Simulation summary

Ba3Lu2S6 in I4/mmm
functional: r²SCAN-L
reciprocal of the direction-averaged inverse hole effective mass: 0.753 mₑ

BeCdHgSe3 in Cm, no. 8
functional: TM
reciprocal of the direction-averaged inverse hole effective mass: 0.224 mₑ

KRbLaYS4 in P2/m, no. 10
functional: r²SCAN+rVV10
reciprocal of the direction-averaged inverse hole effective mass: 0.699 mₑ

Cs2Sr2SbAs in P4mm, no. 99
functional: DFT (r2SCAN)
reciprocal of the direction-averaged inverse hole effective mass: 1.183 mₑ